Computed values

| Crystal | Space group | Case | observed | Theory | Remark | Result |
|---|---|---|---|---|---|---|
| KNbO3 | Amm2 | Ga substituting for Nb, 1 in 6 | - | HSE06 | doubtful: it includes the strain energy of another functional's geometry | substitution energy 9.00 eV |
| CrIr3 | Pm-3m | Ir-site Rh (Rh_Ir), 1 out of 24 | - | r2SCAN | - | density of states within about 0.4 eV of the Fermi level 0.716 states/eV per atom; spin polarisation near the Fermi level 31.98 %; net spin moment of the cell 11.64 μB; largest spin moment on one atom 2.463 μB |
| Ta6Nb | C2/m | (100) surface, 5.1 Å film | - | BEEF-vdW | - | work function 4.30 eV |
| YAuCuSi2 | I-4m2 | - | - | PBEsol | - | lowest optical phonon at the zone centre (negative if imaginary) 95.40 cm⁻¹ |
| CaCuBN | P4/nmm | neutral B vacancy, 32-atom cell, from the pure elements | - | PBEsol | - | formation energy 2.67 eV |
| SrCaMgPSb | Cmc21 | - | - | PBEsol+D3 | - | electron effective mass 0.28 m_e |
| LiLuF4 | I41/a | - | - | r2SCAN | - | volume 11.4 Å³/atom |
| Ir3Si | - | slab cut parallel to the (101) plane, approx. thickness 11 Å, Pt instead of the outermost Ir | - | HSE06 | - | density of states within about 0.2 eV of the Fermi level 0.534 states/eV per atom |
| Pt2In3 | - | slab cut parallel to the (0001) plane, approx. thickness 11 Å, Zn instead of the outermost In | - | LDA | - | work function 4.56 eV |
| VRh3 | Pm-3m | Si substituting for V, 1 in 8 | - | HSE06 | - | density of states within about 0.4 eV of the Fermi level 0.404 states/eV per atom |
| CaBi2ZrO6 | R3 | neutral vacancy on the O sublattice (V_O) (2-fold site), supercell of 30 atoms | - | LDA | - | calculated widest gap near the Fermi level 1.191 eV; calculated gap between filled and empty levels 1.191 eV |
| (010)-oriented V4NiGa surface | Cmmm | 12.4 Å thin film | - | r2SCAN | - | surface energy 3.51 J/m2 |
| (11-20)-oriented PtNi3Cu2Al4 surface | P3m1 | 4.0 Å thin film | - | LDA | doubtful: it includes the strain energy of another functional's geometry | surface energy 1.96 J/m2 |
| ZrAgAl | - | slab cut parallel to the (001) plane, slab thickness of about 11 Å, indexed in the ordered cell, Ag atoms nearest the surface replaced with Cu | - | GAM | - | density of states within about 0.2 eV of the Fermi level 0.585 states/eV per atom |
| W8Mo | I4/mmm | neutral N interstitial (N_i), supercell of 27 atoms | - | optB88-vdW | - | density of states within about 0.4 eV of the Fermi level 0.587 states/eV per atom |
| KInGe2O6 | C2/c | P substituting for O (site 2 of 3), 1 in 24 | - | Hartree-Fock | - | calculated widest gap near the Fermi level 10.20 eV; calculated gap between filled and empty levels 10.20 eV |
| ordered ZrW0.5Mo0.5Cr | C2/m | - | - | r2SCAN | - | density 9.395 g/cm³; mean distance to the nearest neighbour 2.733 Å; lattice constant a 9.015 Å; lattice constant b 5.163 Å; lattice constant c 5.302 Å; β of the conventional cell 125.8 ° |
| Ti4V2C3N3 | P4mm | neutral vacancy on the vanadium sublattice (v_V) (next to 5 C and 1 N), supercell of 48 atoms | - | LDA | - | density of states within about 0.4 eV of the Fermi level 0.397 states/eV per atom |
| (110)-oriented BaCaZn surface | P4/mmm | 8.2 Å thin film | - | PBEsol | doubtful | density of states within about 0.2 eV of the Fermi level 1.065 states/eV per atom |
| La5AgIn4 | P4/mmm | (110) surface, 7.8 Å film | - | BEEF-vdW | - | work function 3.29 eV |
| In7Te10 | R32 | Al substituting for Te (site 3 of 5), 1 in 20 | - | r2SCAN | - | net spin moment of the cell 1 μB; largest spin moment on one atom 0.305 μB |
| PuAl2 | Fd-3m | - | band gap = 0 eV (MgCu2 type, metallic, no gap) | HSE06 | - | calculated widest gap near the Fermi level 0.247 eV; calculated gap between filled and empty levels 0.247 eV; largest spin moment on one atom 5.221 μB |
| GeSiO4 | Cmmm | As substituting for O (next to 2 Ge and 1 Si), 1 in 32 | - | HSE06 | - | substitution energy 10.14 eV |
| Mg2Si3O8 | C2/m | - | - | r2SCAN-L | - | electron effective mass 0.43 m_e |
| Ga2BiSbS4 | P2/m | - | - | HSE06 | doubtful: it includes the strain energy of another functional's geometry | energy of mixing from GaBiS2 and GaSbS2 in the R-3m structure 3.965 meV/atom |
| TlTaF6 | R-3 | Tl-site Cd (Cd_Tl), 1 out of 4 | - | TASK | - | net spin moment of the cell 1 μB; largest spin moment on one atom 0.476 μB |
| IrIBr2 | C2 | - | - | HSE06 | - | hole mass (harmonic mean over directions) 1.726 m_e |
| (001)-oriented Nb2VC2 surface | C2/m | 5.5 Å thin film | - | HSE06 | - | density of states within about 0.2 eV of the Fermi level 0.486 states/eV per atom |
| USbTe | P4/nmm | neutral U vacancy, 24-atom cell | - | optPBE-vdW | - | density of states within about 0.4 eV of the Fermi level 1.704 states/eV per atom; spin polarisation near the Fermi level 81.07 %; largest spin moment on one atom 2.222 μB |
| Sr2CuP2O8 | C2/m | - | - | HSE06 | not the ground state; doubtful | calculated widest gap near the Fermi level 3.670 eV |
| kesterite Cu2ZnSnSe4 | I-4 | - | - | HISS | - | calculated gap between filled and empty levels 1.414 eV |
| (11-20)-oriented NaICl2 surface | P63/mmc | 10.9 Å thin film | - | optB86b-vdW | - | electron affinity 4.32 eV |